Computed values

1. cesium lithium vanadium chloride (Cs$_2$LiVCl$_6$) (space group P$\bar{3}$m1): r²SCAN+U+rVV10 mean spins with what they induce (V) 2 μB
2. molybdenum iron boride (Mo$_2$Fe$_3$B$_2$) (space group Cmmm): r2SCAN meta-GGA interband ε2 (0.5 eV) 60, interband ε2 (0.75 eV) 40, interband ε2 (1 eV) 32, interband ε2 (1.25 eV) 28, interband ε2 (1.5 eV) 28, interband ε2 (2 eV) 25
3. rubidium potassium gold oxide (Rb$_2$K$_4$AuO) (space group P1): r2SCAN meta-GGA states at Fermi level with spin-orbit coupling 0.41 per eV per atom
4. potassium cadmium zinc telluride (K$_2$CdZn$_2$Te$_4$) (space group C2/m): r²SCAN+rVV10 electron density of states mass 2.1 m_e, effective density of conduction states at 300 K 7.9e+19 per cm³, distance to the next conduction band 0.87 eV, hole mass 0.64 m_e, hole density of states mass 1.9 m_e, effective density of valence states at 300 K 6.5e+19 per cm³
5. calcium palladium telluride (CaPd$_3$Te) (space group P2$_1$/m): HSE06 hybrid DFT computed band gap with spin-orbit coupling 0.00 eV
6. cesium cerium promethium sulfide (Cs$_3$CePm$_3$S$_8$) (space group R$\bar{3}$m): r²SCAN+rVV10 nearest neighbours (Ce–S) 2.74 Å, nearest neighbours (Pm–S) 2.82 Å, nearest neighbours (Cs–S) 3.50 Å
7. Y5AuTe4 (space group I4/m, tetragonal): r²SCAN+rVV10 shear modulus 35.5 GPa, Young's modulus 89.4 GPa, Poisson ratio 0.26, density 6.70 g/cm³, hydrostatic bulk modulus 62.0 GPa, universal anisotropy index 1.3
8. Mo$_3$WSe$_2$S$_6$ (space group P$\bar{6}$m2): r²SCAN+rVV10 shifted to the HSE06 gap refractive index at 589 nm (across c) 4.69, refractive index at 589 nm (along c) 3.26
9. C$_3$H$_5$N$_4$NaO$_6$ (space group P2$_1$/c): r²SCAN+rVV10 electrons per atom (filled shells, C 2p) 2.7, band centre from the valence band top (filled shells, C 2p) -5.18 eV, electrons per atom (filled shells, O 2p) 4.5, band centre from the valence band top (filled shells, O 2p) -3.26 eV, electrons per atom (filled shells, N 2p) 2.7, band centre from the valence band top (filled shells, N 2p) -6.96 eV
10. intermetallic FeCoGa$_2$ (space group P4/mmm): r2SCAN meta-GGA electrons per atom (filled shells, Fe 3d) 6.9, band centre from the Fermi level (filled shells, Fe 3d) -2.42 eV, electrons per atom (filled shells, Co 3d) 8.0, band centre from the Fermi level (filled shells, Co 3d) -1.96 eV, electrons per atom (filled shells, Ga 4s) 1.1, band centre from the Fermi level (filled shells, Ga 4s) -7.76 eV
11. BaYCuTeSe2 (space group Cmcm): r²SCAN+rVV10 mean Bader basin volume (Ba) 27.6 Å³, mean Bader basin volume (Y) 15.3 Å³, mean Bader basin volume (Cu) 15.1 Å³, mean Bader basin volume (Te) 38.8 Å³, mean Bader basin volume (Se) 35.7 Å³
12. intermetallic YAu$_4$ZnAl$_2$ (space group R$\bar{3}$m): r2SCAN meta-GGA plasma frequency 5.89 eV, rms Fermi velocity 8.54 ×10⁵ m/s, resistivity times mean free path 12.6 ×10⁻¹⁶ Ω m², lowest plasma frequency 4.63 eV, highest plasma frequency 6.42 eV, resistivity times mean free path along best axis 10.9 ×10⁻¹⁶ Ω m²